Calculated properties

compound & system & functional & remark & on-site force constant of Sc along the softest direction [eV/Å²] & on-site force constant of Sc along the intermediate principal axis [eV/Å²] & Sc self-force constant along the stiffest principal axis [eV/Å²] \\
\hline
4H-silicon carbide & Sc replacing C, 4H polytype, Sc on the hexagonal C site and relaxed off it, q = +3, 2 unpaired electrons, resembling an interstitial next to a vacancy & GGA-PBEsol & from a small supercell, whose images affect the defect strongly & 15.4 & 24.4 & 26.6 \\